Crystal, Method, Remark, Result
amorphous GeSbSe (atomic ratio Ge:Sb:Se = 25:35:40), r²SCAN with HSE06's shift, a learned potential made the glass, n (λ = 1550 nm) 4.228
amorphous GaGeAsSe (atomic ratio Ga:Ge:As:Se = 6:26:24:44), a learned potential, -, specific mass 4.562 g/cm³; atomic number density ρ0 36.24 atoms/nm³; mean coordination number 2.944
amorphous As27Ge22Se51, r²SCAN+rVV10, a learned potential made the glass, gravimetric density 4.378 g/cm³; Young modulus 19.9 GPa; mean coordination number 2.71; mean bond distance 2.421 Å; formation energy -0.0998 eV/atom
amorphous GeSbS (atomic ratio Ge:Sb:S = 30:11:59), DFT (r2SCAN), a learned potential made the glass, static k value 11.6
"amorphous Al–La–Si–O (25.8 at.% Al, 9 at.% La, 4.3 at.% Si and 60.9 at.% O)", hybrid DFT (HSE06), a learned potential made the glass, calculated bandgap energy with band tails included 5.27 eV
amorphous Al48Ca30Si22 oxide, DFT (r2SCAN), a learned potential made the glass, static k value 8.60
amorphous AsSe (atomic ratio As:Se = 39:61), DFT (r2SCAN), a learned potential made the glass, static k value 11.4
"amorphous Ga–Hf–Ti–Te–O (6.5 at.% Ga, 6.2 at.% Hf, 1.7 at.% Ti, 20 at.% Te and 65.6 at.% O)", r²SCAN+rVV10, a learned potential made the glass, gravimetric density 5.905 g/cm³; Young modulus 61.6 GPa; mean cation coordination number 4.54; mean bond distance 1.974 Å; formation energy -1.84 eV/atom